First-principles data

DFT-r2SCAN predicts that BaMg2(AsO4)2 (R-3) (temperature: 300) has a largest eigenvalue of κ_lat (r2SCAN, phonon BTE, T = 300 K) of 4.21 W/mK, a r2SCAN-BTE orientationally averaged lattice thermal conductivity at 300 K in the isotopically pure limit of 3.39 W/mK, a four-phonon scattering fraction for heat-carrying modes at 300 K from the Boltzmann transport equation with r2SCAN of 10 % and a phonon mean free path at 50% cumulative lattice thermal conductivity at 300 K (BTE, r2SCAN) of 10.9 nm.
DFT-r2SCAN gives Ag4CoScO4 (P2/m, monoclinic) a spectral width of the hyperbolic region of 0.58 eV, a CIELAB chroma of 2, a L* of 57, an a* of 1, a b* color value (+ yellow, − blue) of -2 and a lowest principal plasma energy of 0.75 eV.
r2SCAN with independent particles and HSE06's gap, where absorption reaches 1 per μm gives LiMg4AlP4 (C2/m, monoclinic) (gap: HSE06, wavelength: 589, thickness: 500) (remark: 1.24 eV above the gap) a photon energy at α = 1 × 10⁴ cm⁻¹ of 2.55 eV.
r2SCAN+rVV10 predicts that HfSb2SeS4 (C2/m, monoclinic) (without spin polarization) has an E_f of -0.83 eV/atom.
DFT-r2SCAN predicts that YCuAl2 (Cmcm, orthorhombic) has a net spin moment of 0.00 μ_B/atom.
DFT-r2SCAN predicts that tantalum dioxyfluoride (TaO2F) (P4/mmm, tetragonal) has a volume of 15.1 Å³/atom.
DFT-r2SCAN predicts that BaSr2Br5Cl (Pm) has an E_f of -2.53 eV/atom.
r2SCAN+rVV10 predicts that Pb2InSe2Cl (P3m1, trigonal) has a net spin moment of 0.00 μ_B/atom.